Within HSE06, Sn3S2Se4 in P3m1 is found to have a calculated electronic band gap of 1.3 eV.

Ba2PbZr3O9 in P4/mmm (at p = 5 GPa) was studied in r2SCAN, where its unit-cell edge length a equals 4.153 angstrom, its lattice constant c equals 12.45 angstrom, its calculated density equals 6.956 g/cm^3, its average nearest-neighbor distance ⟨d_NN⟩ equals 2.243 angstrom and its average nearest-neighbor distance at the 6-coordinate Zr site equals 2.076 angstrom.